DFT results

formula & symmetry & theory & remark & relative energy vs. the C2221 polymorph [meV/atom] \\
\hline
SiSe$_2$ & P-3m1 & DFT-LDA & doubtful: it includes the strain energy of another functional's geometry & -96.47 \\